the Ag2PdO2(010) surface (Immm, No. 71) (9.0 Å slab) was studied in LDA, where its work function equals 5.33 eV.
Within BEEF-vdW, Si substituting for As in SrAsH (P21/m) (1 in 16) (remark: doubtful) is found to have a net spin moment of the cell of 0.497 μB and a largest spin moment on one atom of 0.104 μB.
A neutral Ge vacancy defect in Ti10Ge3Si3 (P-62m, No. 189) (supercell size: 32 atoms) was studied in PBEsol, where its density of states within about 0.4 eV of the Fermi level equals 0.841 states/eV per atom.
Within PBEsol, the CsRb2MgBr5(100) surface (Immm, No. 71) (5.2 Å slab) is found to have an ionization potential of 5.43 eV.
Within PET-OMat-S (machine-learned potential), the MnRu2As(110) surface (Fm-3m, No. 225) (8.4 Å slab) is found to have a surface energy of 1.29 J/m².
Within r²SCAN+SOC, a Sr-on-La substitution in LaIn2Sn (P4/mmm, No. 123) (1 out of 8) is found to have a density of states within about 0.4 eV of the Fermi level of 0.479 states/eV per atom.
The (101) surface of BaAl2Te4 (P4/nbm) (13.1 Å film) was studied in HSE06, where its electron affinity equals 3.38 eV.
Within r²SCAN, the (10-10) surface of LaPtPdIn (P63mc) (4.0 Å film) is found to have a work function of 3.16 eV.